DFT results

Q: What does r2SCAN+U give for CrO₄Sc (Fddd, No. 70)?
A: The mean phonon frequency is 381 cm-1, the Debye temperature of the mean phonon frequency is 732 K, the widest phonon gap is 301 cm-1, the zero point energy is 70.9 meV/atom and the isochoric specific heat at 298 K is 0.695 J/(g K).

Task: estimate the r2SCAN+rVV10 result for MnTe₄Y₂ (Fd3̄m, No. 227).
Answer: mean phonon frequency (Y) 131 cm-1, mean phonon frequency (Mn) 147 cm-1 and mean phonon frequency (Te) 98 cm-1